CsRbSiO3 (C2/m)
functional: r2SCAN meta-GGA
number of 2p electrons per oxygen atom in filled states: 5.2
occupied O 2p band centre relative to the VBM: -1.97 eV

LiLaNpO5 (C2/c, #15)
functional: r²SCAN+U
convex hull distance ΔE_hull: 42 meV/atom
ρ: 6.53 g/cm3

AgCd2WO6 (C2/m, #12)
functional: r2SCAN meta-GGA
volume per atom: 13.1 Å³ per atom

Mg7SiN6 (Ibam, #72)
functional: r²SCAN shifted to the HSE06 gap
photon energy hν at the 1 per micron onset of direct absorption: 3.05 eV
calculated absorption threshold measured from the band-gap energy: 0.25 eV
photon energy hν at the 10 per micron onset of direct absorption: 4.19 eV
α at 589 nm (direct transitions only): 0.00 per μm
photovoltaic efficiency limit of a 0.5 μm film from direct optical transitions: 3.8 %

YCo3Ni2 (P6/mmm, #191)
functional: r2SCAN meta-GGA
d ln μ/d ln V of the magnetic moment μ: 0.78
K: 137 GPa

Zr3Ni2RuGa3 (P-62m, #189)
functional: r2SCAN meta-GGA
ρλ product along the least favorable axis: 59.6 ×10⁻¹⁶ Ω m²

La4IrSn8 (Pmm2)
functional: r2SCAN meta-GGA
⟨V_Bader⟩(La): 24.2 Å³
⟨V_Bader⟩(Ir): 26.0 Å³
⟨V_Bader⟩(Sn): 31.1 Å³

BaSr2Mg2In2 (R-3m, #166)
functional: r2SCAN meta-GGA
absolute value of the nuclear quadrupole coupling constant of strontium: 11.6 MHz
position of the highest-frequency peak in the strontium NQR spectrum: 1.94 MHz
EFG Vzz (Mg): 2.68 ×10²¹ V/m²
Mg-site field-gradient asymmetry parameter: 0.00
absolute value of the nuclear quadrupole coupling constant of magnesium: 12.9 MHz
position of the highest-frequency peak in the magnesium NQR spectrum: 3.86 MHz

Ag8In2Ga (C2/m)
functional: r2SCAN meta-GGA
volume-normalized absorption cross section of a small nanosphere in water (400–700 nm): 16 μm²/μm³
volume-normalized absorption cross section of a small nanosphere in water (700–1350 nm): 2.2 μm²/μm³

Sn3TeSe3 (P21/m, #11)
functional: r²SCAN+rVV10
partial DOS of Sn 5s states at EF per eV and Sn atom: 0.19
partial DOS of Sn 5p states at EF per eV and Sn atom: 0.11
partial DOS of Te 5s states at EF per eV and Te atom: 0.009
partial DOS of Te 5p states at EF per eV and Te atom: 0.29
partial DOS of Se 4p states at EF per eV and Se atom: 0.29

Ca2Pd9Sn3 (Cmcm)
functional: r2SCAN meta-GGA
D(EF): 0.42 per eV per atom

La2Au3Si3 (Pmmn, #59)
functional: r2SCAN meta-GGA
absorptive part ε2 of the interband dielectric function averaged from 800 to 2500 nm: 27